| crystal | symmetry | method | result |
|---|---|---|---|
| Sc<sub>3</sub>Cu<sub>4</sub>Si<sub>4</sub> | Immm | r²SCAN | interband ε2 (0.5 eV) 55; interband ε2 (0.75 eV) 45; interband ε2 (1 eV) 38; interband ε2 (1.25 eV) 27; interband ε2 (1.5 eV) 17; interband ε2 (2 eV) 13 |
| Bi<sub>3</sub>TeS<sub>2</sub> | P-3m1 | r2SCAN+rVV10 | interband ε2 (3 eV) 31; interband ε2 (5 eV) 4.6 |
| MgPdZnIn | Pmmm | r²SCAN | interband ε2 (0.5 eV) 39; interband ε2 (0.75 eV) 26; interband ε2 (1 eV) 32; interband ε2 (1.25 eV) 30; interband ε2 (1.5 eV) 25; interband ε2 (2 eV) 14 |
| FeAgZn<sub>2</sub> | R-3m | r²SCAN | interband ε2 (3 eV) 14; interband ε2 (5 eV) 5.0 |
| ScTiNi2H6 | Amm2 | r²SCAN | interband ε2 (3 eV) 8.8; interband ε2 (5 eV) 7.6 |
| YIn2Al | P4/mmm | r²SCAN | interband ε2 (3 eV) 12; interband ε2 (5 eV) 8.2 |
| Ta<sub>2</sub>Ni<sub>2</sub>Pt | P4/mbm | r²SCAN | interband ε2 (3 eV) 23; interband ε2 (5 eV) 12 |
| Rb<sub>2</sub>Au<sub>2</sub>Sn | C2/c | r²SCAN | interband ε2 (3 eV) 5.4; interband ε2 (5 eV) 3.7 |
| Sc<sub>3</sub>MgCu<sub>8</sub> | P3m1 | r²SCAN | interband ε2 (3 eV) 10; interband ε2 (5 eV) 6.5 |
| Zr<sub>2</sub>SbSe<sub>6</sub> | C2/m | r2SCAN+rVV10 | interband ε2 (3 eV) 7.9; interband ε2 (5 eV) 14 |
| TaVGaC | P-3m1 | r²SCAN | interband ε2 (0.5 eV) 43; interband ε2 (0.75 eV) 23; interband ε2 (1 eV) 28; interband ε2 (1.25 eV) 27; interband ε2 (1.5 eV) 23; interband ε2 (2 eV) 19 |
| Sr<sub>2</sub>Ca<sub>6</sub>Ru | Fm-3m | r²SCAN | interband ε2 (3 eV) 3.0; interband ε2 (5 eV) 1.4 |
| RhSn<sub>4</sub> | Ccce | r²SCAN | interband ε2 (3 eV) 20; interband ε2 (5 eV) 7.0 |
| La<sub>2</sub>OsAgC | P4/mmm | r²SCAN | interband ε2 (0.5 eV) 20; interband ε2 (0.75 eV) 14; interband ε2 (1 eV) 21; interband ε2 (1.25 eV) 22; interband ε2 (1.5 eV) 21; interband ε2 (2 eV) 17 |
| FeCo<sub>2</sub>SnN | P4/mmm | r²SCAN | interband ε2 (0.5 eV) 15; interband ε2 (0.75 eV) 29; interband ε2 (1 eV) 26; interband ε2 (1.25 eV) 20; interband ε2 (1.5 eV) 19; interband ε2 (2 eV) 24 |
| Y3Cu8Zn3 | Immm | r²SCAN | interband ε2 (3 eV) 8.0; interband ε2 (5 eV) 4.8 |
| NbV<sub>2</sub>C<sub>2</sub> | R-3m | r²SCAN | interband ε2 (0.5 eV) 57; interband ε2 (0.75 eV) 34; interband ε2 (1 eV) 28; interband ε2 (1.25 eV) 32; interband ε2 (1.5 eV) 28; interband ε2 (2 eV) 24 |
| FeSi<sub>3</sub> | P2<sub>1</sub>/m | r²SCAN | interband ε2 (0.5 eV) 8.8; interband ε2 (0.75 eV) 11; interband ε2 (1 eV) 15; interband ε2 (1.25 eV) 17; interband ε2 (1.5 eV) 19; interband ε2 (2 eV) 20 |
| BaMgGa3 | Cmcm | r²SCAN | interband ε2 (3 eV) 13; interband ε2 (5 eV) 5.4 |
| Ti<sub>3</sub>Ta<sub>2</sub>Nb<sub>2</sub> | C2/m | r²SCAN | interband ε2 (3 eV) 16; interband ε2 (5 eV) 14 |
| ThTiSi<sub>3</sub> | P6<sub>3</sub>/mmc | r²SCAN | interband ε2 (3 eV) 17; interband ε2 (5 eV) 14 |
| Ba<sub>6</sub>Au<sub>5</sub> | Immm | r²SCAN | interband ε2 (3 eV) 2.8; interband ε2 (5 eV) 5.4 |
| BaZn2AlSn | I4mm | r²SCAN | interband ε2 (0.5 eV) 35; interband ε2 (0.75 eV) 35; interband ε2 (1 eV) 18; interband ε2 (1.25 eV) 15; interband ε2 (1.5 eV) 18; interband ε2 (2 eV) 22 |
| HgPd<sub>2</sub>PtO<sub>6</sub> | Cmmm | r²SCAN | interband ε2 (0.5 eV) 9.7; interband ε2 (0.75 eV) 11; interband ε2 (1 eV) 6.0; interband ε2 (1.25 eV) 18; interband ε2 (1.5 eV) 15; interband ε2 (2 eV) 16 |